compound  space group  functional  volume [Å³ per atom]
Sc4AlSiNO8  P21/c  DFT (PBEsol)  11